DFT results

## ordered IrTe0.5S1.5 (Pnma)
r2SCAN+rVV10 results
net magnetic moment μ: 0.0 μB per atom

## strontium palladium tin oxide Sr16PdSn7O32 (P2/m)
r2SCANh results
net magnetic moment μ: 0.0 μB per atom

## cobalt nickel germanide CoNi3Ge4 (Pmn21)
r2SCAN meta-GGA results
net magnetic moment μ: 0.0 μB per atom

## cesium niobium oxide Cs5Nb12O32 (Cm)
r2SCAN meta-GGA results
net magnetic moment μ: 0.0 μB per atom

## Ti2Sn3TaSe3S3 (P63)
r2SCAN+rVV10 results
net magnetic moment μ: 0.0 μB per atom

## scandium telluride Sc3Te4 (I-43m)
r2SCAN meta-GGA results
net magnetic moment μ: 0.0 μB per atom

## thallium tantalum vanadium oxide Tl2TaV5O16 (Pm)
r2SCAN meta-GGA results
net magnetic moment μ: 0.0 μB per atom

## La5Sn4 (Pnma)
r2SCAN meta-GGA results
remark: the magnetic order is undecided
net magnetic moment μ: 0.1 μB per atom

## rubidium bismuth scandium oxide Rb3Bi2ScO6 (P-3m1)
r2SCAN meta-GGA results
net magnetic moment μ: 0.0 μB per atom

## magnesium tantalum oxide MgTa2O6 (P321)
r2SCAN meta-GGA results
net magnetic moment μ: 0.0 μB per atom

## GdHf3Ti7AsO24 (P1)
r2SCAN meta-GGA results
remark: the magnetic order is undecided
net magnetic moment μ: 0.2 μB per atom

## cesium gallium telluride CsGa3Te4 (P2/m)
r2SCAN+rVV10 results
net magnetic moment μ: 0.0 μB per atom

## zirconium carbide Zr3C (P-3m1)
r2SCAN+rVV10 results
net magnetic moment μ: 0.0 μB per atom

## Tb4As2Se3 (Cm)
r2SCANh results
remark: 4f moments left out
net magnetic moment μ: 0.0 μB per atom

## Y2AlO4Cl (Pbcm)
r2SCAN+rVV10 results
net magnetic moment μ: 0.0 μB per atom

## rhodium aluminum silicide Rh2AlSi2 (P-3m1)
r2SCAN meta-GGA results
net magnetic moment μ: 0.0 μB per atom

## rubidium copper aluminum silicide Rb2CuAl4Si2 (I4/mmm)
r2SCAN+rVV10 results
net magnetic moment μ: 0.0 μB per atom

## (H3O)HgF3 (R-3)
r2SCAN+rVV10 results
net magnetic moment μ: 0.0 μB per atom

## Pd9Au2Hg2InSb2 (P4mm)
r2SCAN meta-GGA results
net magnetic moment μ: 0.0 μB per atom

## Ti5Ga3 (P63/mcm)
r2SCAN meta-GGA results
net magnetic moment μ: 0.2 μB per atom

## copper nickel tantalum oxide Cu3Ni2TaO6 (C2/m)
r2SCAN+U results
net magnetic moment μ: 0.0 μB per atom

## Ag15Cd8SnGe8BSe31 (P1)
HSEsol results
net magnetic moment μ: 0.0 μB per atom

## barium cadmium tungsten nitride BaCd2WN4 (I-42m)
r2SCAN meta-GGA results
net magnetic moment μ: 0.0 μB per atom

## calcium magnesium sulfide CaMg4S5 (R3m)
HSE06+D3 results
net magnetic moment μ: 0.0 μB per atom